Computed values

r2SCAN gives a Pb$_{3}$S$_{2}$Se(1 0 0) slab (#71) (8.4 Å thick) an E$_{surf}$ of 0.29 J/m².
r2SCAN predicts that the (100) surface of W6Mo (I4/mmm) (4.7 Å film) (remark: doubtful: the cells may differ in a second way, such as a distortion that only some of them made, so their differences needn't come from the stated change) has an E$_{surf}$ of 4.28 J/m².
MS2 gives a RhLiSe$_{2}$(10-10) slab (#164) (6.5 Å thick) (remark: doubtful: it includes the strain energy of another functional's geometry) an E$_{surf}$ of 0.85 J/m².
PET-MAD-S 1.6 (machine-learned potential) predicts that the (11-20) surface of Sc4Au3In (R-3m) (7.2 Å film) has an E$_{surf}$ of 1.20 J/m².
SOGGA predicts that an Al$_{3}$Pt$_{2}$Sr$_{2}$(1 0 0) slab (#12) (4.9 Å thick) (remark: doubtful: it includes the strain energy of another functional's geometry) has an E$_{surf}$ of 1.04 J/m².
SevenNet-0 (machine-learned potential) gives the (11-20) surface of FeCo3Ni2 (P3m1) (3.7 Å film) an E$_{surf}$ of 2.37 J/m².
PBEsol predicts that a tetragonal OsCoSr$_{2}$O$_{6}$(1 0 0) slab (11.0 Å thick) (remark: doubtful) has an E$_{surf}$ of 1.13 J/m².
r2SCAN gives a Hf$_{4}$GePN$_{2}$(11-20) slab (#187) (4.9 Å thick) an E$_{surf}$ of 1.82 J/m².
HSE06 gives a CuZrLa(0 0 1) slab (#63) (12.3 Å thick) (remark: doubtful: it includes the strain energy of another functional's geometry) an E$_{surf}$ of 1.21 J/m².
PBEsol gives the (100) surface of Mn2FeNi (I-4m2) (5.2 Å film) (remark: doubtful) an E$_{surf}$ of 3.20 J/m².
MACE-MPA-0 (machine-learned potential) predicts that the (100) surface of ZrPt7Si2 (I4/mmm) (4.0 Å film) has an E$_{surf}$ of 1.73 J/m².
HSE06 gives a SnInSb(11-20) slab (#160) (8.5 Å thick) (remark: doubtful: it includes the strain energy of another functional's geometry) an E$_{surf}$ of 0.35 J/m².
PBEsol predicts that a Cu$_{2}$BaSi(11-20) slab (#194) (10.3 Å thick) has an E$_{surf}$ of 0.96 J/m².
PBEsol gives a Ga$_{2}$Ni$_{3}$Sc(10-10) slab (#194) (3.5 Å thick) an E$_{surf}$ of 1.99 J/m².
HSE06 gives the (11-20) surface of ZnMoN2 (P63mc) (7.2 Å film) (remark: doubtful: it includes the strain energy of another functional's geometry) an E$_{surf}$ of 2.64 J/m².
HISS gives the (100) surface of NiCu3 (I4/mmm) (7.1 Å film) (remark: doubtful: it includes the strain energy of another functional's geometry) an E$_{surf}$ of 1.63 J/m².